With r2SCAN+rVV10, we obtain for tetragonal CaO2(001) on a trigonal Te(10-10) substrate an ideal work of separation of 0.418 J m⁻², a minimum atom–atom distance between film and substrate of 1.85 Å and an interface dipole potential step ΔV of 0.585 eV.

Calculations on fcc Ag(100) on an antiperovskite Na3OCl(100) substrate with r2SCAN+rVV10 (remark: this method failed a lab check: work of separation) yield an ideal work of separation of 0.841 J m⁻².

Calculations on Pnma TiB(001) on Fm-3m Cu(110), fit 4 with r2SCAN+rVV10 yield an ideal work of separation of 3.96 J m⁻², a minimum atom–atom distance between film and substrate of 2.04 Å and a contact potential V_c of -0.640 eV.

With r2SCAN+rVV10, we obtain for F-43m InP(110) on F-43m BeTe(110) an ideal work of separation of 1.48 J m⁻², a minimum atom–atom distance between film and substrate of 2.13 Å and an interface dipole potential step ΔV of -0.0329 eV.